Computed values

With DFT (r2SCAN), we obtain for Ga2O5Si (space group Pnnm) an electron density-of-states effective mass of 0.37 mₑ, a valence-band DOS effective mass of 7.30 mₑ, a minimum interband spacing to the next-higher band over near-edge electron states of 2.32 eV, a lightest principal electron mass of 0.35 mₑ, a largest principal value of the conduction-band effective mass tensor of 0.40 mₑ and an abs(E_c↑ − E_c↓) of 0.00 eV.
Calculations on KAg2VO4 (space group C2/c) with r2SCAN+rVV10 yield an electron density-of-states effective mass of 1.63 mₑ, a valence-band DOS effective mass of 2.61 mₑ, a minimum interband spacing to the next-higher band over near-edge electron states of 0.45 eV, a lightest principal electron mass of 0.94 mₑ, a largest principal value of the conduction-band effective mass tensor of 2.23 mₑ and an abs(E_c↑ − E_c↓) of 0.00 eV.
Calculations on BeCdTe2 (space group Pna2_1) with r2SCAN+rVV10, without spin-orbit coupling, at 300 K yield an electron density-of-states effective mass of 1.26 mₑ and a valence-band DOS effective mass of 0.89 mₑ.
Calculations on CaSnO3 (space group Pnma) with r2SCAN+rVV10 yield an electron density-of-states effective mass of 0.41 mₑ, a valence-band DOS effective mass of 6.42 mₑ, a minimum interband spacing to the next-higher band over near-edge electron states of 2.50 eV, a lightest principal electron mass of 0.39 mₑ, a largest principal value of the conduction-band effective mass tensor of 0.45 mₑ and an abs(E_c↑ − E_c↓) of 0.00 eV.
With r2SCAN+rVV10, we obtain for AsGaO4 (space group P2_1/c) an electron density-of-states effective mass of 0.29 mₑ, a valence-band DOS effective mass of 1.45 mₑ, a minimum interband spacing to the next-higher band over near-edge electron states of 3.89 eV, a lightest principal electron mass of 0.25 mₑ, a largest principal value of the conduction-band effective mass tensor of 0.35 mₑ and an abs(E_c↑ − E_c↓) of 0.00 eV.
With r2SCAN+rVV10, without spin-orbit coupling, at 300 K, we obtain for BeCdSe2 (space group I-42d) an electron density-of-states effective mass of 0.19 mₑ and a valence-band DOS effective mass of 0.78 mₑ.
With a calculation of effective masses (r2SCAN on HSE06's structure, without spin-orbit coupling), we obtain for B6O13Zn4 (space group I-43m) an electron density-of-states effective mass of 0.64 mₑ, a valence-band DOS effective mass of 13.61 mₑ, an average hole effective mass of 4.60 mₑ, a minimum interband spacing to the next-higher band over near-edge electron states of 3.72 eV, a lightest principal electron mass of 0.66 mₑ and a largest principal value of the conduction-band effective mass tensor of 0.66 mₑ.
Calculations on AsBO6Si (space group P2_1) with r2SCAN+rVV10 yield an electron density-of-states effective mass of 0.79 mₑ, a valence-band DOS effective mass of 15.69 mₑ, a minimum interband spacing to the next-higher band over near-edge electron states of 0.41 eV, a lightest principal electron mass of 0.68 mₑ, a largest principal value of the conduction-band effective mass tensor of 1.20 mₑ and an abs(E_c↑ − E_c↓) of 0.00 eV.
Calculations on AlAs2GaO8 (space group P-1) with r2SCAN+rVV10 yield an electron density-of-states effective mass of 0.32 mₑ, a valence-band DOS effective mass of 8.20 mₑ, a minimum interband spacing to the next-higher band over near-edge electron states of 1.72 eV, a lightest principal electron mass of 0.31 mₑ, a largest principal value of the conduction-band effective mass tensor of 0.36 mₑ and an abs(E_c↑ − E_c↓) of 0.00 eV.
Calculations on LiZn2BS4 (space group I-4) with a calculation of effective masses (r2SCAN on HSE06's structure, without spin-orbit coupling) yield an electron density-of-states effective mass of 0.47 mₑ, a valence-band DOS effective mass of 1.91 mₑ, an average hole effective mass of 0.89 mₑ, a minimum interband spacing to the next-higher band over near-edge electron states of 0.01 eV, a lightest principal electron mass of 0.37 mₑ and a largest principal value of the conduction-band effective mass tensor of 0.68 mₑ.
With r2SCAN+rVV10, we obtain for MgTi2O2(AsO4)2 (space group P21/c) an electron density-of-states effective mass of 9.37 mₑ, a valence-band DOS effective mass of 7.20 mₑ, a minimum interband spacing to the next-higher band over near-edge electron states of 0.00 eV, a lightest principal electron mass of 5.58 mₑ, a largest principal value of the conduction-band effective mass tensor of 12.72 mₑ and an abs(E_c↑ − E_c↓) of 0.00 eV.
Calculations on Be3MgTe4 (space group Pmn2_1) with r2SCAN+rVV10, without spin-orbit coupling, at 300 K yield an electron density-of-states effective mass of 0.70 mₑ and a valence-band DOS effective mass of 0.82 mₑ.
With r2SCAN+rVV10, we obtain for AsO5Sb (space group C2/c) an electron density-of-states effective mass of 0.44 mₑ, a valence-band DOS effective mass of 5.50 mₑ, a minimum interband spacing to the next-higher band over near-edge electron states of 2.36 eV, a lightest principal electron mass of 0.41 mₑ, a largest principal value of the conduction-band effective mass tensor of 0.49 mₑ and an abs(E_c↑ − E_c↓) of 0.00 eV.
With DFT (r2SCAN), we obtain for Cu2DyLuO4 (space group R-3m) an electron density-of-states effective mass of 0.74 mₑ, a valence-band DOS effective mass of 13.99 mₑ, an average effective mass of holes with the r²SCAN functional of 2.95 mₑ, a minimum interband spacing to the next-higher band over near-edge electron states of 1.02 eV, a lightest principal electron mass of 0.51 mₑ and a largest principal value of the conduction-band effective mass tensor of 0.92 mₑ.
Calculations on AlO4Sb (space group I4_1md) with r2SCAN+rVV10 yield an electron density-of-states effective mass of 0.33 mₑ, a valence-band DOS effective mass of 1.43 mₑ, a minimum interband spacing to the next-higher band over near-edge electron states of 2.32 eV, a lightest principal electron mass of 0.30 mₑ, a largest principal value of the conduction-band effective mass tensor of 0.36 mₑ and an abs(E_c↑ − E_c↓) of 0.00 eV.
With DFT (r2SCAN), we obtain for CaCu2O2 (space group I41/amd) an electron density-of-states effective mass of 0.27 mₑ, a valence-band DOS effective mass of 3.10 mₑ, a minimum interband spacing to the next-higher band over near-edge electron states of 0.32 eV, a lightest principal electron mass of 0.24 mₑ, a largest principal value of the conduction-band effective mass tensor of 0.39 mₑ and an abs(E_c↑ − E_c↓) of 0.00 eV.
With r2SCAN+rVV10, we obtain for C5CaMg2Mn2N10 (space group P-1) an electron density-of-states effective mass of 2.24 mₑ, a valence-band DOS effective mass of 7.40 mₑ, a minimum interband spacing to the next-higher band over near-edge electron states of 0.00 eV, a lightest principal electron mass of 1.10 mₑ, a largest principal value of the conduction-band effective mass tensor of 8.35 mₑ and an abs(E_c↑ − E_c↓) of 0.00 eV.
Calculations on CsI2TbTe (space group Pnma) with r2SCAN+rVV10 yield an electron density-of-states effective mass of 1.37 mₑ, a valence-band DOS effective mass of 2.34 mₑ, a minimum interband spacing to the next-higher band over near-edge electron states of 0.00 eV, a lightest principal electron mass of 0.32 mₑ, a largest principal value of the conduction-band effective mass tensor of 9.26 mₑ and an abs(E_c↑ − E_c↓) of 0.00 eV.
With DFT (r2SCAN), we obtain for Ag2BeSiSe4 (space group I-4) an electron density-of-states effective mass of 0.18 mₑ, a valence-band DOS effective mass of 3.11 mₑ, a minimum interband spacing to the next-higher band over near-edge electron states of 0.64 eV, a lightest principal electron mass of 0.18 mₑ, a largest principal value of the conduction-band effective mass tensor of 0.18 mₑ and an abs(E_c↑ − E_c↓) of 0.00 eV.
Calculations on chalcopyrite BeN2Si with a calculation of effective masses (r2SCAN on HSE06's structure, without spin-orbit coupling) yield an electron density-of-states effective mass of 0.40 mₑ, a valence-band DOS effective mass of 5.20 mₑ, an average hole effective mass of 1.10 mₑ, a minimum interband spacing to the next-higher band over near-edge electron states of 0.00 eV, a lightest principal electron mass of 0.31 mₑ and a largest principal value of the conduction-band effective mass tensor of 0.53 mₑ.
With r2SCAN+rVV10, we obtain for AlAsGeO6 (space group Pc) an electron density-of-states effective mass of 0.32 mₑ, a valence-band DOS effective mass of 4.42 mₑ, a minimum interband spacing to the next-higher band over near-edge electron states of 1.39 eV, a lightest principal electron mass of 0.32 mₑ, a largest principal value of the conduction-band effective mass tensor of 0.33 mₑ and an abs(E_c↑ − E_c↓) of 0.00 eV.
With r2SCAN+rVV10, we obtain for AgNaO4Sc2 (space group P2/m) an electron density-of-states effective mass of 0.45 mₑ, a valence-band DOS effective mass of 1.23 mₑ, a minimum interband spacing to the next-higher band over near-edge electron states of 0.86 eV, a lightest principal electron mass of 0.39 mₑ, a largest principal value of the conduction-band effective mass tensor of 0.52 mₑ and an abs(E_c↑ − E_c↓) of 0.00 eV.
Calculations on AsSe2 (space group C2) with DFT (r2SCAN) yield an electron density-of-states effective mass of 0.88 mₑ, a valence-band DOS effective mass of 1.23 mₑ, a minimum interband spacing to the next-higher band over near-edge electron states of 0.03 eV, a lightest principal electron mass of 0.22 mₑ, a largest principal value of the conduction-band effective mass tensor of 0.75 mₑ and an abs(E_c↑ − E_c↓) of 0.00 eV.
With r2SCAN+rVV10, we obtain for Bi2C2KNa2O13RbSi2 (space group P1) an electron density-of-states effective mass of 2.39 mₑ, a valence-band DOS effective mass of 9.86 mₑ, a minimum interband spacing to the next-higher band over near-edge electron states of 0.23 eV, a lightest principal electron mass of 0.98 mₑ, a largest principal value of the conduction-band effective mass tensor of 4.87 mₑ and an abs(E_c↑ − E_c↓) of 0.00 eV.
With a calculation of effective masses (r2SCAN on HSE06's structure, without spin-orbit coupling), we obtain for In4Sn3O12 (space group P-1) an electron density-of-states effective mass of 0.20 mₑ, a valence-band DOS effective mass of 10.72 mₑ, an average hole effective mass of 9.66 mₑ, a minimum interband spacing to the next-higher band over near-edge electron states of 2.08 eV, a lightest principal electron mass of 0.20 mₑ and a largest principal value of the conduction-band effective mass tensor of 0.21 mₑ.
Calculations on AsS3 (space group R-3c) with r2SCAN+rVV10, without spin-orbit coupling, at 300 K yield an electron density-of-states effective mass of 2.29 mₑ and a valence-band DOS effective mass of 3.87 mₑ.
With r2SCAN+rVV10, we obtain for CdMg9O20Zn10 (space group Pm) an electron density-of-states effective mass of 0.31 mₑ, a valence-band DOS effective mass of 4.11 mₑ, a minimum interband spacing to the next-higher band over near-edge electron states of 0.89 eV, a lightest principal electron mass of 0.31 mₑ, a largest principal value of the conduction-band effective mass tensor of 0.32 mₑ and an abs(E_c↑ − E_c↓) of 0.00 eV.
With r2SCAN+rVV10, we obtain for As2Li2O10SnTi (space group P2_1/m) an electron density-of-states effective mass of 17.17 mₑ, a valence-band DOS effective mass of 7.39 mₑ, a minimum interband spacing to the next-higher band over near-edge electron states of 0.00 eV, a lightest principal electron mass of 3.39 mₑ, an abs(E_c↑ − E_c↓) of 0.00 eV and a splitting between the lowest and next conduction bands at the conduction band minimum of 0.24 eV.
Calculations on CSi (space group Pbca) with a calculation of effective masses (r2SCAN on HSE06's structure, without spin-orbit coupling) yield an electron density-of-states effective mass of 0.68 mₑ, a valence-band DOS effective mass of 0.96 mₑ, an average hole effective mass of 0.88 mₑ, a minimum interband spacing to the next-higher band over near-edge electron states of 0.13 eV, a lightest principal electron mass of 0.35 mₑ and a largest principal value of the conduction-band effective mass tensor of 0.64 mₑ. In the lab, CSi (6H, P63mc) shows an electron mass of 0.69 m_e. In the lab, CSi (α, P63mc) shows a hole mass of 1 m_e (weighted average).
With r2SCAN+rVV10, we obtain for NH4Rb4Mn2Cl9 (space group I-4m2) an electron density-of-states effective mass of 10.07 mₑ, a valence-band DOS effective mass of 13.78 mₑ, a minimum interband spacing to the next-higher band over near-edge electron states of 0.00 eV, a lightest principal electron mass of 8.19 mₑ, an abs(E_c↑ − E_c↓) of 0.00 eV and a splitting between the lowest and next conduction bands at the conduction band minimum of 0.00 eV.
With r2SCAN, without spin-orbit coupling, at 300 K, we obtain for BiNaO4Ti (space group P2_1/c) an electron density-of-states effective mass of 3.19 mₑ and a valence-band DOS effective mass of 9.19 mₑ.
With r2SCAN+rVV10, without spin-orbit coupling, at 300 K, we obtain for Be3Se4Zn (space group I-42m) an electron density-of-states effective mass of 0.54 mₑ and a valence-band DOS effective mass of 1.32 mₑ.